interstitial H in non-crystalline Sn-Zn oxide of metal ratio Sn:Zn = 2:1, mean of the values at the individual sites by HSE06 (relaxed in HSE06) (remark: a learned potential made the glass; probably too shallow; leaves out levels buried in the valence band, so may be too shallow) → filled Kohn-Sham level of H relative to the conduction band minimum, charge -1 -1.84 eV